| crystal | space group | functional | atomic volume [Å³/atom] |
|---|---|---|---|
| Pb₄SeSTe₂ | P4/mmm | LDA | 30.1 |
| LaYScBiO6 | Pm | PBEsol | 15.1 |